DFT results

## gaseous OsBr2⁺, sextet, cation of: osmium dibromide
ωB97X-D3(BJ) results
harmonic vibrational wavenumber (mode 1 of 3, in increasing order): 48 cm-1
harmonic vibrational wavenumber (mode 2 of 3, in increasing order): 288 cm-1
harmonic vibrational wavenumber (mode 3 of 3, in increasing order): 341 cm-1

## Cp(ads) → cyclo[CCHCHCHCH](ads) + H(ads) on the Al-terminated (110) surface of Al3Ti
RPBE//rev-vdW-DF2 results
remark: not checked against measurements
reaction energy with each species adsorbed separately: 0.67 eV

## ferroelectric t-BaTiO3(001) (P4mm) between (001)-oriented gold plates with no voltage across them, 17 cation planes thick, ending in TiO2, fcc Au strained to fit the film, abrupt single-domain model
LDA on r2SCAN+rVV10 geometries results
remark: the same calculation in r2SCAN+rVV10 missed its lab check; sensitive to the k-mesh; carriers spilled into the film in r2SCAN+rVV10, so barriers and fields reflect a pinned band edge, not the interface; includes any change in the interface's bonding
change in electron barrier height on polarisation reversal (pointing away from the electrode minus towards it): 0.14 eV

## Si0.5Ge0.5(100)(2×1) surface with one hydrogen atom bonded to each end of every dimer, Cl atom (in Cl2HMoO; bonded to Mo; one of 2 alike) of reacted MoO2Cl2 (split into Cl2HMoO (with H from the slab, on Ge) and O (on Si)), coverage 0.82 per nm²
r2SCAN ΔSCF on r2SCAN+rVV10 geometries results
remark: not checked against measurements; one random arrangement of the alloy; other products may be lower
Cl 2p3/2 XPS shift due to initial-state effects, relative to Mo-bound Cl in MoO2Cl2 vapor: -0.69 eV

## gaseous B(CH2tBu)Cl2, name: dichloro(neopentyl)borane
PBE0-D3(BJ)//ωB97X-D3(BJ) results
first vertical ionization energy: 10.31 eV
adiabatic ionization energy: 9.62 eV

## Cu (space group Fm-3m, #225), (111) cleavage with Li replacing Cu atoms at the fracture plane, 4.52 Li per nm² or 1 per 4 primitive cells of the plane, neutral cell, cut between atomic planes 2.06 Å apart
DFT (r2SCAN) results
remark: this method missed its lab check
relaxed ΔW_sep per Li atom (bulk-to-surface E_seg, negative if embrittling): -0.41 eV
relaxed (W_sep − W_sep,pure)/W_sep,pure: -9.5 %

## amorphous Ga-Zn-O with Ga:Zn = 1:2, Ga atom (bonded to 4 O; 2.96 Å from the defect) at an O vacancy holding two H (charge 0; as two H on metals; the missing O was bonded to 1 Ga and 3 Zn; nearest metals Zn at 1.6 Å, Ga at 1.9 Å, Zn at 1.9 Å, Zn at 3.0 Å and Zn at 3.2 Å)
DFT (r2SCAN) results
remark: such values missed their lab check; a learned potential made the glass
gallium-71 quadrupolar coupling C_Q: 18.4 MHz
asymmetry parameter of the nuclear quadrupole interaction: 0.73

## dangling bond on a germanium atom with two Ge and one O nearest neighbors, in the vicinity of the GeO2/Ge(001) interface, 0.8 Å into the Ge from interface 1
DFT (r2SCAN) results
remark: one site in one model; the same calculation in HSE06 failed its lab check on Si and SiC
Hubbard U of the defect level, U_eff, with q = 0 as the middle charge state: 0.30 eV